Task: estimate the r2SCAN + SOC result for Pb3O2I2 (Pnma, #62).
Answer: spin splitting of the valence band 0.00 meV, α (VB spin splitting) 0.00 eV Å, conduction-band spin splitting Δc 0.00 meV and conduction-band spin-splitting coefficient α 0.00 eV Å

Q: What does r2SCAN + SOC give for double half-Heusler NiFeTi2Sb2 (I-42d, #122)?
A: The spin splitting of the valence band is 0.00 meV and the conduction-band spin splitting Δc is 0.00 meV.

Task: estimate the r2SCAN + SOC result for SnBa3S4 (Pm-3m, #221).
Answer: spin splitting of the valence band 0.00 meV, α (VB spin splitting) 0.00 eV Å, spin-orbit split-off energy of the conduction band 0.45 eV, conduction-band spin splitting Δc 0.00 meV and conduction-band spin-splitting coefficient α 0.00 eV Å

Q: What does r2SCAN + SOC give for BeK2Cs2As2 (R-3m, #166)?
A: The spin splitting of the valence band is 0.00 meV, the α (VB spin splitting) is 0.00 eV Å, the conduction-band spin splitting Δc is 0.00 meV and the conduction-band spin-splitting coefficient α is 0.00 eV Å.

Task: estimate the r2SCAN + SOC result for Pt2Se3S (P-3m1).
Answer: spin splitting of the valence band 0.00 meV, α (VB spin splitting) 0.00 eV Å, conduction-band spin splitting Δc 0.00 meV and conduction-band spin-splitting coefficient α 0.00 eV Å

Task: estimate the r2SCAN + SOC result for Cu3La3Sb4 (I-43d, #220).
Answer: spin splitting of the valence band 0.00 meV and conduction-band spin splitting Δc 0.00 meV

Task: estimate the r2SCAN + SOC result for Na2MoO4 (Fddd).
Answer: spin splitting of the valence band 0.00 meV, α (VB spin splitting) 0.00 eV Å, conduction-band spin splitting Δc 0.00 meV and conduction-band spin-splitting coefficient α 0.00 eV Å

Q: What does r2SCAN + SOC give for HgSrLi2F8 (P-1, #2)?
A: The spin splitting of the valence band is 0.00 meV, the α (VB spin splitting) is 0.00 eV Å, the conduction-band spin splitting Δc is 0.00 meV and the conduction-band spin-splitting coefficient α is 0.00 eV Å.

Q: What does r2SCAN + SOC give for AgPSe4 (P-1, #2)?
A: The spin splitting of the valence band is 0.00 meV, the α (VB spin splitting) is 0.00 eV Å, the conduction-band spin splitting Δc is 0.00 meV and the conduction-band spin-splitting coefficient α is 0.00 eV Å.

Q: What does r2SCAN + SOC give for NH4CH2NS2 (Pca2_1, #29)?
A: The spin splitting of the valence band is 10 meV and the conduction-band spin splitting Δc is 0.00 meV.

Q: What does r2SCAN + SOC give for Bi3O7P (C2/m, #12)?
A: The spin splitting of the valence band is 0.00 meV, the α (VB spin splitting) is 0.00 eV Å, the conduction-band spin splitting Δc is 0.00 meV and the conduction-band spin-splitting coefficient α is 0.00 eV Å.

Q: What does r2SCAN + SOC give for BiK2Rb4Sb (P-6m2, #187)?
A: The spin splitting of the valence band is 0.00 meV and the conduction-band spin splitting Δc is 0.00 meV.

Task: estimate the r2SCAN + SOC result for C9H18N2O3S (P-1).
Answer: spin splitting of the valence band 0.00 meV, α (VB spin splitting) 0.00 eV Å, conduction-band spin splitting Δc 0.00 meV and conduction-band spin-splitting coefficient α 0.00 eV Å

Task: estimate the r2SCAN + SOC result for Ga2InRbCl8 (P-3, #147).
Answer: spin splitting of the valence band 0.00 meV, α (VB spin splitting) 0.00 eV Å, conduction-band spin splitting Δc 0.00 meV and conduction-band spin-splitting coefficient α 0.00 eV Å

Q: What does r2SCAN + SOC give for GeBr2 (Cmce)?
A: The spin splitting of the valence band is 0.00 meV, the α (VB spin splitting) is 0.00 eV Å, the conduction-band spin splitting Δc is 0.00 meV and the conduction-band spin-splitting coefficient α is 0.00 eV Å.

Q: What does r2SCAN + SOC give for C10H11BrO3 (Cc)?
A: The spin splitting of the valence band is 1 meV and the conduction-band spin splitting Δc is 1 meV.